| Formula | Theory | Remark | Result |
|---|---|---|---|
| Ta₂O₅(100) on BiGaO₃(010) | r2SCAN+rVV10 with HSE06 band edges | - | band offset VBM(Ta₂O₅) − VBM(BiGaO₃) -3.29 eV; band offset CBM(Ta₂O₅) − CBM(BiGaO₃) -1.55 eV |
| GaN with an amorphous Sc₀.₇In₀.₃O₁.₅ overlayer | dielectric-dependent PBE0 | a learned potential made the glass | calculated forbidden gap width of the dielectric 4.580 eV |
| K₂S(110)/cubic LaAlO₃(110) | r2SCAN+rVV10 | - | interface separation energy 0.86 J/m2; minimum atom–atom distance between film and substrate 2.70 Å; interface dipole Δ -1.44 eV |
| Pm-3m PrCd(100) on F-43m NbFeSb(100) | r2SCAN+rVV10 with HSE06 band edges | this method failed a lab check: a barrier's change between two metals on one substrate; 4f levels left out | Schottky barrier height for electrons 0.40 eV; Schottky barrier height for holes 0.86 eV |
| TeO₂(100) on AlF₃(011̄2) | r2SCAN+rVV10 with HSE06 band edges | - | band offset VBM(TeO₂) − VBM(AlF₃) 5.23 eV; band offset CBM(TeO₂) − CBM(AlF₃) -1.39 eV |
| Mo₃B₂(100)/6H SiC(101̄0) | r2SCAN+rVV10 | this method failed a lab check: work of separation | interface separation energy 3.92 J/m2 |
| amorphous Sc2O3 on monolayer WS2 | r2SCAN with hybrid band edges | a learned potential made the glass; this method failed its lab check | conduction-edge offset (barrier for electrons) 2.327 eV; valence-edge offset (barrier for holes) 1.36 eV |
| ZrB₁₂(100)/ZnAs(100) | r2SCAN+rVV10 | - | minimum atom–atom distance between film and substrate 1.99 Å; interface dipole Δ -0.15 eV |
| film of Cu(001) on MgO(110) | r2SCAN+rVV10 | - | film–substrate separation 2.16 Å |
| GaS monolayer/RuO₂(110) | r2SCAN+rVV10 with HSE06 band edges | this method failed a lab check: a barrier's change between two contacts, against spectra | Schottky barrier height for electrons 1.867 eV; Schottky barrier height for holes 1.407 eV |
| NiAl(110) on Ta-ended Ta2N(10−11) (ε-Fe2N structure) | r2SCAN+rVV10 | - | work of interfacial separation per unit area 4.04 J/m2; work of adhesion (limited to the metal's work of cohesion) 4.00 J/m2; Young's contact angle 0 degrees; film–substrate separation 1.70 Å |
| Pm-3m ScPt3(100) on C2/c SrGa4O7(110) | r2SCAN+rVV10 with HSE06 band edges | this method failed a lab check: a barrier's change between two metals on one substrate | Schottky barrier height for electrons 0.89 eV; Schottky barrier height for holes 3.49 eV |